Computed values

1. formation of 2 O* from surface-bound O<sub>2</sub> on the (211) facet of Rh with an adlayer of 1.7 acetylacetonate ligands per nm², 1.78 nm² cell, acac: acetylacetonate: rev-vdW-DF2 O-O distance in the transition state (breaking bond) 1.69 Å, magnitude of the transition state's imaginary frequency (rigid slab) 403 cm-1, net Bader charge on the adsorbate in the transition state -0.86 e, zero-point correction to the forward barrier -0.03 eV